Calculated properties

Compound & Space group & System & Theory & Remark & Surface energy [J/m²] \\
\hline
M-gadolinium niobate(010) surface & - & film thickness 11.0 Å & DFT-r2SCAN & - & 1.22 \\
monoclinic Nb₂Zr₃N₅(100) surface & C2/m & film thickness 13.8 Å & PET-OMat-S (machine-learned potential) & - & 2.15 \\
tetragonal CuPt(001) surface & I4₁/amd & film thickness 20.9 Å & r2SCAN+SOC & - & 2.01 \\
RuRh2Pd & R-3m & (11-20) surface, 9.4 Å film & DFT-HSE06 & doubtful: it includes the strain energy of another functional's geometry & 2.48 \\
RhInO₃ perovskite(001) surface & - & film thickness 5.3 Å & HSE03 & doubtful: it includes the strain energy of another functional's geometry & 1.63 \\
Rb2K2OBr2 & I4/mmm & (001) surface, 8.6 Å film & DFT (LDA) & - & 0.13 \\
tetragonal MoRbPO₅Cl(100) surface & P4/nmm & film thickness 9.7 Å & DFT-PBEsol & - & 0.42 \\
YPdGe2 & Cmcm & (001) surface, 6.4 Å film & DFT-r2SCAN & - & 1.05 \\
tetragonal AuPt₄(110) surface & I4/m & film thickness 13.3 Å & r2SCAN+SOC & doubtful: it includes the strain energy of another functional's geometry & 2.13 \\
orthorhombic V₃Ti(001) surface & Cmcm & film thickness 4.2 Å & DFT-r2SCAN & - & 2.20 \\
rhombohedral InLi₂RbCl₆(112̄0) surface & R3̄ & film thickness 6.4 Å & DFT-PBEsol & - & 0.18 \\
monoclinic Ag₅Pd₂(001) surface & C2/c & film thickness 3.7 Å & r2SCAN+SOC & doubtful: it includes the strain energy of another functional's geometry & 1.34 \\
TaNb2C2 & R-3m & (11-20) surface, 4.7 Å film & rev-vdW-DF2 & doubtful: it includes the strain energy of another functional's geometry & 3.42 \\
trigonal Zr₈NO₂(101̄0) surface & P3̄m1 & film thickness 5.8 Å & HSE03 & doubtful: it includes the strain energy of another functional's geometry & 1.57 \\
cubic Zn₃Pd(111) surface & Pm3̄m & film thickness 8.8 Å & PET-OMat-S (machine-learned potential) & - & 0.77 \\
orthorhombic magnesium orthogermanate (Mg₂GeO₄) & Pbam & (110) facet, film thickness 8.9 Å & DFT-r2SCAN & - & 1.88 \\
orthorhombic Hg₂MgTe₃(010) surface & Imm2 & film thickness 20.6 Å & DFT-r2SCAN & - & 0.15 \\
PdTl2Br2Cl4 & I4/mmm & (100) surface, 13.9 Å film & vdW-DF-C09 & doubtful: it includes the strain energy of another functional's geometry & 0.27 \\
orthorhombic Pd₃PtMg₂(100) surface & Cmmm & film thickness 8.0 Å & DFT-PBEsol & - & 1.68 \\
tetragonal Au₂YMg(110) surface & P4/mmm & film thickness 4.8 Å & DFT-PBEsol & - & 0.95 \\
monoclinic Al₃Mn₂Si₂(010) surface & Cm & film thickness 6.0 Å & SevenNet-0 (machine-learned potential) & - & 1.36 \\
KAlTi2O6 & C2/c & (010) surface, 11.4 Å film & DFT-HSE06 & - & 1.25 \\
orthorhombic GaBa₂Se(001) surface & Cmcm & film thickness 9.1 Å & vdW-DF-cx & doubtful: it includes the strain energy of another functional's geometry & 0.77 \\
CaSn2Te3 & P-3m1 & (10-10) surface, 3.9 Å film & DFT-HSE06 & - & 0.36 \\
tetragonal Al₃NiRu₂(101) surface & P4/mmm & film thickness 8.4 Å & SG4 & doubtful: it includes the strain energy of another functional's geometry & 2.86 \\
tetragonal Pd₅Hf₃(110) surface & P4/mmm & film thickness 12.0 Å & DFT-r2SCAN & - & 1.65 \\
cubic BiAgSr(110) surface & F4̄3m & film thickness 12.5 Å & DFT-PBEsol & - & 0.62 \\
monoclinic LaCa₂SbO₆(001) surface & P2₁/c & film thickness 4.1 Å & DFT-PBEsol & - & 1.43 \\
orthorhombic lithium metasilicate (Li₂SiO₃) & Cmc2₁ & (110) facet, film thickness 14.0 Å & SevenNet-0 (machine-learned potential) & - & 0.93 \\
monoclinic Ni₃Pt₂Co₂(100) surface & C2/m & film thickness 4.0 Å & DFT-PBEsol & - & 2.64 \\
β-lithium aluminium hydride(001) surface & - & film thickness 5.2 Å & DFT-HSE06 & - & 0.13 \\
orthorhombic Al₃Ag₄(100) surface & Immm & film thickness 6.1 Å & DFT (LDA) & doubtful: it includes the strain energy of another functional's geometry & 1.25 \\